Relaxed structures from a DFT study of Hf on Zr's site next to Ti on Zr's site in ZrO2 (P21/c)

They can include metastable forms, forms that only their symmetry keeps from distorting, and reference structures, such as a clean host or a free molecule. Many lattices were held, and may come from another functional. Learned potentials proposed many of the starting structures, and made any amorphous part.

A supercell with the defect (1 Hf, 96 O, 1 Ti and 46 Zr atoms), relaxed in r2SCAN:
144
Lattice="-4.2917 -10.4497 -5.2508 4.2917 -10.4497 5.2508 -11.1685 5.2249 5.2802" pbc="T T T"
Zr -3.386 -10.219 -3.762
O -4.953 -9.116 -2.767
O -4.477 -11.791 -2.514
O -4.483 -6.567 -2.497
O -2.602 -9.523 -1.866
O -2.599 -14.785 -1.822
O -7.768 -9.549 -1.82
O -2.614 -4.325 -1.826
Zr -6.053 -10.675 -1.521
Zr -6.055 -5.447 -1.512
Zr -3.805 -13.291 -1.108
Zr -8.974 -8.061 -1.088
Zr -3.813 -8.057 -1.104
O -2.114 -17.38 -0.784
O -7.259 -12.162 -0.781
O -2.104 -12.152 -0.795
O -12.424 -6.916 -0.765
O -7.264 -6.938 -0.777
O -2.103 -6.933 -0.786
O -0.176 -19.589 -0.183
O -5.386 -14.404 -0.113
O -0.237 -14.402 -0.119
O -10.55 -9.179 -0.099
O -5.388 -9.177 -0.12
O -0.237 -9.176 -0.123
O -10.555 -3.95 -0.105
O -5.389 -3.949 -0.111
O -0.229 -3.948 -0.12
O -4.915 -11.721 0.123
O -10.077 -6.492 0.136
O -4.92 -6.496 0.13
O -3.047 -13.959 0.802
O -8.21 -8.746 0.816
O -3.043 -8.747 0.791
O -13.38 -3.482 0.756
O -8.21 -3.508 0.809
O -3.043 -3.511 0.799
Zr -1.308 -18.066 1.085
Zr -6.486 -12.849 1.112
Zr -1.333 -12.842 1.108
Zr -11.641 -7.622 1.131
Zr -6.493 -7.622 1.116
Zr -1.331 -7.619 1.11
Zr -11.663 -2.394 1.121
Zr -6.49 -2.391 1.117
Zr -1.332 -2.386 1.098
Zr -4.24 -15.459 1.531
Zr 0.901 -15.459 1.518
Zr -9.4 -10.247 1.55
Zr -4.251 -10.233 1.529
Zr 0.911 -10.231 1.527
Zr -9.406 -5.002 1.54
Zr -4.248 -5.003 1.528
Zr 0.926 -5.009 1.538
Zr -4.248 0.227 1.532
O -2.532 -16.583 1.841
O -2.54 -11.352 1.843
O -7.68 -11.347 1.846
O -12.838 -6.107 1.842
O -7.695 -6.126 1.846
O -2.541 -6.133 1.845
O -7.7 -0.9 1.848
O -2.543 -0.909 1.844
O -5.826 -14.337 2.52
O -0.666 -14.332 2.511
O -10.966 -9.132 2.532
O -5.831 -9.121 2.521
O -0.663 -9.11 2.514
O -10.981 -3.878 2.519
O -5.822 -3.886 2.517
O -0.657 -3.887 2.508
O -5.821 1.348 2.521
O -5.363 -17.008 2.77
O -10.461 -11.892 2.834
O -5.35 -11.796 2.76
O -0.196 -11.788 2.751
O -10.509 -6.573 2.767
O -5.354 -6.572 2.758
O -0.192 -6.568 2.755
O -10.501 -1.338 2.771
O -5.357 -1.34 2.765
O -3.481 -14.777 3.432
O 1.687 -9.551 3.428
O -3.479 -9.542 3.429
O -8.641 -4.329 3.441
O -3.478 -4.322 3.427
O -8.635 0.906 3.44
O -8.684 -14.689 3.474
O -8.637 -9.562 3.452
Zr -6.94 -10.682 3.743
Zr -1.768 -10.666 3.74
Zr -6.924 -5.447 3.743
Zr -1.766 -5.446 3.739
Zr -6.926 -15.887 3.757
Zr -12.031 -10.71 3.774
Zr -12.076 -5.437 3.752
Zr -12.071 -0.216 3.763
Zr -6.929 -0.224 3.756
Ti -9.748 -13.319 4.193
Zr -4.681 -13.284 4.157
Zr 0.489 -13.272 4.151
Zr -9.838 -8.058 4.175
Zr -4.686 -8.059 4.164
Zr 0.479 -8.065 4.158
Zr -9.829 -2.825 4.176
Zr -4.678 -2.831 4.161
Zr -9.838 2.396 4.169
O -8.201 -12.2 4.45
O -2.978 -12.155 4.473
O 2.198 -12.145 4.453
O -8.122 -6.942 4.475
O -2.98 -6.925 4.485
O -8.117 -1.716 4.486
O -6.255 -9.184 5.147
O -1.104 -9.172 5.146
O -6.252 -3.952 5.145
O -10.918 -11.719 5.408
O -5.828 -11.726 5.378
O -0.63 -11.717 5.382
O -10.927 -6.495 5.4
O -5.785 -6.49 5.392
O -0.632 -6.498 5.389
O -10.926 -1.269 5.408
O -5.779 -1.276 5.409
O -10.943 3.98 5.383
O 1.261 -8.752 6.044
O -9.067 -8.732 6.074
O -3.919 -8.731 6.068
O -9.067 -3.507 6.077
O -3.91 -3.516 6.061
O -9.063 1.72 6.075
Zr -7.357 -7.615 6.381
Zr -2.211 -7.606 6.378
Zr -7.336 -2.415 6.408
Zr -5.12 -10.232 6.792
Zr -5.136 -4.992 6.789
O -8.547 -11.346 7.107
O -8.541 -6.116 7.117
O -3.419 -6.104 7.132
O -8.512 -0.899 7.119
O -6.684 -9.106 7.779
O -6.704 -3.928 7.769
O -6.21 -6.563 8.026
Hf -7.755 -5.416 8.996
